Calculations on the Cd8Ni4Li (310) surface in I4/mmm (without spin polarization) with r²SCAN yield a surface energy per unit area of 1.03 J m⁻².

Calculations on GaN/In0.0625Al0.4375Ga0.5N on GaN(10−10) with HSE06 + spin-orbit coupling yield a barrier height for electrons going from GaN to In0.0625Al0.4375Ga0.5N of 0.268 eV, a calculated energy gap of GaN of 3.22 eV and a calculated energy gap of In0.0625Al0.4375Ga0.5N of 3.73 eV.

With r2SCAN+rVV10 with HSE06 band edges, we obtain for a WO3 (001)/In2S3 (001) junction a barrier height for holes going from WO3 to In2S3 of -1.50 eV and a barrier height for electrons going from In2S3 to WO3 of -1.77 eV.

Calculations on P-4m2 InGaP2(100) [zincblende (110)] on F-43m InP(110) with r2SCAN+rVV10 with HSE06 band edges yield a barrier height for holes going from InGaP2 to InP of 0.00125 eV and a barrier height for electrons going from InP to InGaP2 of 0.400 eV.